Computed values

An inhibitor layer of acetic acid (bound by AcOH → C2H3O2* + ½ H2) on pristine Cu(111) (in-plane cell area 1.48 nm²) was studied in r2SCAN+rVV10 (remark: this method missed its lab check on layers' densities and losses), where its stepwise reaction energy per added molecule for a coverage increase from 0 to 0.7 molecules/nm² equals -0.81 eV, its stepwise reaction energy per added molecule for a coverage increase from 0.7 to 1.3 molecules/nm² equals -0.88 eV, its stepwise reaction energy per added molecule for a coverage increase from 1.3 to 2 molecules/nm² equals -0.97 eV, its stepwise reaction energy per added molecule for a coverage increase from 2 to 2.7 molecules/nm² equals -0.80 eV, its stepwise reaction energy per added molecule for a coverage increase from 2.7 to 4 molecules/nm² equals -0.95 eV and its stepwise reaction energy per added molecule for a coverage increase from 4 to 4.7 molecules/nm² equals -0.93 eV.
Within rev-vdW-DF2//r2SCAN+rVV10, an inhibitor layer of ethanethiol (bound by EtSH → C2H5S* + ½ H2) on pristine W(110) (in-plane cell area 1.48 nm²) (remark: r2SCAN+rVV10 missed its lab check on layers' densities and losses; the full layer's count is a toss-up) is found to have a stepwise reaction energy per added molecule for a coverage increase from 5.4 to 6.1 molecules/nm² of -1.92 eV and a stepwise reaction energy per added molecule for a coverage increase from 6.1 to 6.7 molecules/nm² of -0.38 eV.
An ordered monolayer of the alkyne C8H6 (R-C≡CH → RCC* + ½ H2, R = phenyl) on bare Mo(110) was studied in r2SCAN+rVV10 on rev-vdW-DF2 geometries (remark: not checked against measurements; a small difference, which magnifies errors), where its reaction energy ΔE$_{r}$ per molecule inserted into the monolayer (from 3.58 to 4.09 molecules/nm², negative if downhill) equals -3.6 eV and its reaction energy ΔE$_{r}$ per molecule inserted into the monolayer (from 4.09 to 4.77 molecules/nm², negative if downhill) equals -3.6 eV.
An ordered monolayer of the thiol C12H10S (R-SH → RS* + H*, R = biphenyl-4-yl, H* on a surface anion) on bare α-Al2O3(0001) was studied in r2SCAN+rVV10 on rev-vdW-DF2 geometries (remark: not checked against measurements; a small difference, which magnifies errors), where its reaction energy ΔE$_{r}$ per molecule inserted into the monolayer (from 2.56 to 3.41 molecules/nm², negative if downhill) equals -2.3 eV and its reaction energy ΔE$_{r}$ per molecule inserted into the monolayer (from 3.41 to 5.11 molecules/nm², negative if downhill) equals -1.8 eV.
Within r2SCAN+rVV10, an inhibitor layer of hexafluoroacetylacetone (enol) (bound by Hhfac → C5HO2F6* + ½ H2) on clean TiN(100) surface (in-plane cell area 1.78 nm²) (remark: this method missed its lab check on layers' densities and losses; its electronic state is in doubt; the full layer is bonded otherwise than a lone molecule) is found to have a stepwise reaction energy per added molecule for a coverage increase from 2.8 to 3.4 molecules/nm² of -0.37 eV.
Within r2SCAN+rVV10, an inhibitor layer of methoxytrimethylsilane (bound by SiMe3(OMe) → SiC4H11O* + ½ H2) on pristine Ru(0001) (in-plane cell area 1.57 nm²) (remark: this method missed its lab check on layers' densities and losses; a molecule has in effect broken) is found to have a stepwise reaction energy per added molecule for a coverage increase from 0.6 to 1.3 molecules/nm² of -1.46 eV, a stepwise reaction energy per added molecule for a coverage increase from 1.3 to 1.9 molecules/nm² of -1.47 eV, a stepwise reaction energy per added molecule for a coverage increase from 1.9 to 2.5 molecules/nm² of -0.69 eV and a stepwise reaction energy per added molecule for a coverage increase from 2.5 to 3.2 molecules/nm² of 1.07 eV.
Within r2SCAN+rVV10 on rev-vdW-DF2 geometries, an ordered monolayer of the carboxylic acid C9H18O2 (R-COOH → RCOO* + H*, R = octyl, H* on a surface anion) on bare Cu2O(111) (remark: not checked against measurements; a non-stoichiometric surface may be more stable; a small difference, which magnifies errors; at one density or more, not every molecule is bonded to the surface; at one density or more, protons moved, so the layer isn't quite the equation's product; at one density or more, includes a rearrangement of the surface) is found to have a reaction energy ΔE$_{r}$ per molecule inserted into the monolayer (from 3.23 to 4.84 molecules/nm², negative if downhill) of -1.7 eV.
An ordered monolayer of the thiol C8H18S (R-SH → RS* + H*, R = octyl, H* on a surface anion) on bare (001) surface of the monoclinic polymorph of WO$_{3}$ was studied in BEEF-vdW on rev-vdW-DF2 geometries (remark: not checked against measurements; a small difference, which magnifies errors; at one density or more, protons moved, so the layer isn't quite the equation's product), where its reaction energy ΔE$_{r}$ per molecule inserted into the monolayer (from 1.84 to 3.69 molecules/nm², negative if downhill) equals -1.1 eV.